Calculated properties

Calculations on TaSi in Fm-3m with DFT (PBE) yield a mean atomic volume of 17.1 Å3/atom.

With rSCAN, we obtain for the (010) orthorhombic ordered Ga0.4Al0.6 surface in #71 (10.3 Å thick film) a WF of 4.37 eV.

Calculations on RbInBr4 in P21/c with DFT (PBEsol) yield a smallest interatomic separation of 2.580 Å.

Calculations on the (001) rock-salt PbS surface (9.0 Å thick film) with DFT (r2SCAN) yield a specific surface energy of 0.30 J/m².

With DFT (PBE), we obtain for P substituting for Si (site 2 of 3) in Ge11Si3 in Cm (1 in 9) (remark: doubtful) a substitutional energy of 0.27 eV.

Calculations on tetragonal ordered MnSe0.5Te0.5 in #99 with rev-vdW-DF2 yield a unit cell dimension a of 3.629 Å, a cell length c of 6.096 Å, a D_calc of 6.546 g cm⁻³, a mean nearest-neighbor separation of 2.423 Å and an average layer-to-layer distance of 6.096 Å.

Calculations on FeCu2PdN in P4/mmm with DFT (PBE) yield a D_calc of 8.579 g cm⁻³, a mean nearest-neighbor separation of 2.094 Å, an average distance from Cu to its 2 nearest neighbors of 1.964 Å and an average distance from Fe to its 2 nearest neighbors of 1.904 Å.

Calculations on Sc3BiO4Se2 in Amm2 with DFT (LDA) yield a harmonic mean of the directional hole effective masses of 0.614 m0.

Calculations on the (010) orthorhombic Ga2AlSb3 surface in #44 (19.5 Å thick film) with PBE0@PBE yield a computed min. direct gap of 2.176 eV.

With HSEsol, we obtain for a sheet of AuI in P42/ncm (1 layer) an E_vac − E_CBM of 2.96 eV.

With SevenNet-0 (machine-learned potential), we obtain for the (11-20) trigonal CoNiCu surface in #156 (3.8 Å thick film) a specific surface energy of 2.04 J/m².

With DFT (PBEsol), we obtain for monoclinic IrNi3GeSi3 in #6 a bulk modulus B of 188 GPa.

Calculations on the (010) surface of CoNiCuAl3 in Amm2 (6.1 Å film) with vdW-DF-cx yield a WF of 4.61 eV.

Calculations on the (11-20) trigonal TiAlN2 surface in #156 (6.3 Å thick film) with DFT (r2SCAN) (remark: doubtful: it includes the strain energy of another functional's geometry) yield a specific surface energy of 1.72 J/m².

With DFT (PBEsol), we obtain for the (100) surface of Te8S in C2 (7.4 Å film) an E_vac − E_CBM of 4.06 eV.

With SCAN, we obtain for PtSeTe in P3m1 an electronic density of states near the Fermi level (within about 0.4 eV) of 0.276 states/eV per atom.

With DFT (r2SCAN), we obtain for the point defect As(Te) in trigonal ordered CdSe0.5Te0.5 in #156 (1/9 substitution) (remark: doubtful: it includes the strain energy of another functional's geometry) a substitutional energy of 1.52 eV.

Calculations on monoclinic ordered Hg0.5Zn0.5SeO4 in #6 with DFT (PBEsol) yield a mean atomic volume of 13.0 Å3/atom.

Calculations on the point defect P(O) in cubic Ag2O (1/8 substitution) with PW91 (remark: doubtful: it includes the strain energy of another functional's geometry) yield a substitutional energy of 1.25 eV.

With DFT (r2SCAN), we obtain for the (110) monoclinic SrHf5 surface in #10 (8.3 Å thick film) a mean nearest-neighbor separation of 2.966 Å, a vertical distance between the film's topmost and bottommost nuclei of 7.702 Å and a smallest interatomic separation of 2.881 Å.

Calculations on monoclinic Nb2WMo2 in #12 with DFT (PBEsol) yield a smallest interatomic separation of 2.687 Å.

Calculations on the (110) surface of ZnO in F-43m (4.8 Å film) with HSE06@PBE yield an ionization potential of 7.38 eV. Experiment gives ZnO (P63mc) an ionisation energy of 7.92 eV.

With MACE-MPA-0 (machine-learned potential), we obtain for the point defect V(O) (q = 0) in rhombohedral Cu2O in #166 (O-rich limit, 24-atom supercell) an E_form of 2.65 eV.

Calculations on the point defect Sb(Te) in 1T-ZrTe2 in #164 (1/18 substitution) with DFT (LDA) yield an electronic density of states near the Fermi level (within about 0.4 eV) of 0.347 states/eV per atom.